First-principles data

Task: estimate the r2SCAN result for Y₂Pd₆B in No. 166.
Answer: unscreened plasma frequency 3.28 eV, rms electron group velocity at EF 5.18 ×10⁵ m/s, λ × ρ0 25.0 ×10⁻¹⁶ Ω m², lowest free-carrier plasma energy 3.13 eV, ωp,max 3.58 eV and ρλ product along the best axis 21.7 ×10⁻¹⁶ Ω m²

Task: estimate the r2SCAN+rVV10 result for Cs₃LaPu₂Se₆ in No. 12.
Answer: mean Bader charge on cesium atoms 0.77 e, mean Bader charge on lanthanum atoms 1.85 e, mean Bader charge on plutonium atoms 1.75 e and mean Bader charge on selenium atoms -1.28 e

Q: What does r2SCAN give for AgTi₂Se₄ in No. 10 (remark: metallic, and in good metals electrons carry most of the heat)?
A: The bulk/shear modulus ratio is 2.23, the longitudinal sound velocity vL is 3.93 km/s, the shear wave velocity is 2.08 km/s, the Debye sound velocity vD is 2.33 km/s, the Debye characteristic temperature is 247 K and the minimal lattice thermal conductivity (k_min) is 0.57 W/(m K).

Task: estimate the r2SCAN result for NiMnSe₃ in No. 148.
Answer: Ni-3d N(EF) per eV per Ni atom 0.15, Mn-3d N(EF) per eV per Mn atom 0.14 and Se-4p N(EF) per eV per Se atom 0.16

Q: What does r2SCAN give for LaAu7Ga5 in Imm2?
A: The ΔHf is -0.32 eV atom⁻¹.

Q: What does r2SCAN+rVV10 give for Hf₃TeBr₇ in No. 8?
A: The effective hole mass for density of states calculations is 8.7 m_0, the effective density of states in the valence band at 300 K is 6.4e+20 per cm³ and the E(VB) − E(VB−1) in the spin channel of the valence-band maximum is 0.05 eV.

Task: estimate the r2SCAN+U result for Li4FeSi2O7 in Cc.
Answer: volume per atom 10.1 A^3/atom

Task: estimate the r2SCAN result for Fr₄AmO₅ in No. 5.
Answer: volume per atom 25.9 A^3/atom

Q: What does r2SCAN give for LaMgGe₂ in No. 62?
A: The magnitude of the Mg quadrupole coupling constant is 2.48 MHz and the highest NQR transition frequency for Mg is 0.703 MHz.

Task: estimate the r2SCAN+U result for Ba₄CaCu₂O₆(CO₃) in No. 38 (remark: Its Cu is formally divalent, but has no moment here. Opposed spins weren't tried, and may lie lower and have a far wider gap, so this state and its values may be false).
Answer: zz component of the Ba electric-field-gradient tensor in its principal axis system -7.40 ×10²¹ V/m², quadrupole asymmetry parameter for barium 0.41, magnitude of the Ba quadrupole coupling constant 42.2 MHz, highest NQR transition frequency for Ba 21.7 MHz, zz component of the Ca electric-field-gradient tensor in its principal axis system 1.59 ×10²¹ V/m² and quadrupole asymmetry parameter for calcium 0.74

Q: What does r2SCAN give for Ti₂Co₂Ga in No. 127?
A: The bare Drude plasma energy is 3.51 eV, the unscreened plasma energy (minimum over polarisation directions) is 3.11 eV, the lowest plasmon frequency is 16.17 eV, the solar absorptance αs (opaque) is 41 %, the visible transmittance T_vis at a film thickness of 10 nm is 15 % and the width of the hyperbolic frequency range is 0.00 eV.

Q: What does r2SCAN+rVV10 shifted to the HSE06 gap give for Cd(XeF₂)(BF₄)₂ in No. 14?
A: The refractive index n (λ → ∞) is 1.51, the clamped-ion dielectric permittivity ε(∞) is 2.27, the optical constant n at 589 nm is 1.52, the optical birefringence (λ → ∞) is 0.135, the birefringence at a wavelength of 589 nm is 0.148 and the Abbe value is 51.

Q: What does r2SCAN give for Li₇Pb₂ in No. 164?
A: The Pb 6s electron count per atom (filled states) is 1.6, the normalized first moment of the occupied Pb 6s projected density of states about EF is -8.37 eV, the Pb 6p electron count per atom (filled states) is 4.1 and the normalized first moment of the occupied Pb 6p projected density of states about EF is -1.46 eV.

Task: estimate the r2SCAN result for ZrCo₄Al in No. 216.
Answer: Zr-4d N(EF) per eV per Zr atom 0.56, Co-3d N(EF) per eV per Co atom 1.39 and Al-3p N(EF) per eV per Al atom 0.45

Q: What does r2SCAN give for Sr₂Mg₂Au in No. 15?
A: The nearest-neighbour bond length d(Mg–Au) is 2.78 angstrom and the nearest-neighbour bond length d(Sr–Au) is 3.30 angstrom.

Task: estimate the r2SCAN result for LaBiO₂S in No. 156.
Answer: me* 0.65 m_0

Task: estimate the r2SCAN+rVV10 result for Cs₂GeOSeS in No. 12.
Answer: me* 0.44 m_0

Q: What does r2SCAN+rVV10 give for Ba₇Bi₂SbO₂ in No. 139?
A: The mean Bader charge on barium atoms is 1.24 e, the mean Bader charge on bismuth atoms is -1.87 e, the mean Bader charge on antimony atoms is -1.98 e and the mean Bader charge on oxygen atoms is -1.49 e.

Task: estimate the r2SCAN result for Y3SiS2 in Immm.
Answer: ΔHf -1.88 eV atom⁻¹

Q: What does r2SCAN give for Cr₂Ni₉Al in No. 123?
A: The magnitude of the Al quadrupole coupling constant is 0.248 MHz and the highest NQR transition frequency for Al is 0.074 MHz.

Q: What does r2SCAN+rVV10 give for K₂Ag₂HfTe₄ in No. 21?
A: The E_hull is 16 meV/atom, the cohesive energy per atom is 3.60 eV atom⁻¹, the crystallographic density Dx is 5.50 g/cm³ and the E_form (SOC) is -0.829 eV atom⁻¹.

Task: estimate the r2SCAN result for Ta₅Sb in No. 65 (remark: elastically unstable).
Answer: elastic constant C11 301 GPa, elastic constant C12 136 GPa, elastic constant C13 149 GPa, elastic constant C22 316 GPa, elastic constant C23 162 GPa and elastic constant C33 268 GPa

Task: estimate the r2SCAN result for Ca3AuO in Pm-3m.
Answer: ratio of absorption cross-section to particle volume for a small sphere suspended in water at wavelengths of 400 to 700 nm 36 μm²/μm³ and ratio of absorption cross-section to particle volume for a small sphere suspended in water at wavelengths of 700 to 1350 nm 15 μm²/μm³

Task: estimate the r2SCAN result for LaYNiRh in No. 38.
Answer: zz component of the La electric-field-gradient tensor in its principal axis system -0.73 ×10²¹ V/m², quadrupole asymmetry parameter for lanthanum 0.71, magnitude of the La quadrupole coupling constant 3.61 MHz, highest NQR transition frequency for La 0.733 MHz, zz component of the Y electric-field-gradient tensor in its principal axis system -3.52 ×10²¹ V/m² and quadrupole asymmetry parameter for yttrium 0.60

Task: estimate the r2SCAN result for Ba2Pt6AlP in R-3m.
Answer: ΔHf -0.92 eV atom⁻¹

Task: estimate the r2SCAN + spin-orbit coupling result for PoBr in C2/m.
Answer: SOC-corrected r2SCAN band gap 0.48 eV

Q: What does r2SCAN give for Y₂PdGa₆ in No. 164?
A: The interband ε2 at 3 eV is 14 and the interband ε2 at 5 eV is 8.3.

Task: estimate the r2SCAN+U result for Ca₂CrF₆ in No. 136.
Answer: μ_0M_s 0.35 T

Task: estimate the r2SCAN result for Cu₄AuAl in No. 12.
Answer: reflectivity for light of wavelength 450 nm 47 %, reflectivity for light of wavelength 550 nm 63 %, reflectivity for light of wavelength 633 nm 84 % and reflectivity for light of wavelength 650 nm 86 %

Q: What does r2SCAN give for PdCu6Zn in P-6m2?
A: The interband ε2 at 3 eV is 8.1 and the interband ε2 at 5 eV is 5.7.

Task: estimate the r2SCAN result for Mn₄ZnSiC₂ in No. 187.
Answer: ⟨V_Bader⟩(Mn) 9.6 Å^3, ⟨V_Bader⟩(Zn) 15.5 Å^3, ⟨V_Bader⟩(Si) 15.2 Å^3 and ⟨V_Bader⟩(C) 9.1 Å^3

Q: What does r2SCAN give for TaFeRh₂ in No. 123?
A: The size of the spin moment per tantalum atom with spin-orbit interaction included is 0.29 μ_B, the size of the spin moment per iron atom with spin-orbit interaction included is 2.87 μ_B, the size of the spin moment per rhodium atom with spin-orbit interaction included is 0.20 μ_B and the net spin magnetisation including spin-orbit coupling is 2.72 μB per formula unit.